First-principles data

Task: estimate the GGA-PBEsol result for AuNb<sub>8</sub> [I4/mmm, tetragonal].
Answer: N(E) within ~0.2 eV of E<sub>F</sub> 0.858 states/eV per atom

Task: estimate the r²SCAN result for Pt<sub>3</sub>V(0001) [P6<sub>3</sub>/mmc, hexagonal] (4.5 Å thick).
Answer: N(E) within ~0.2 eV of E<sub>F</sub> 1.175 states/eV per atom, spin polarization near the Fermi level 15.88 % and highest spin moment of any atom 1.623 Bohr magnetons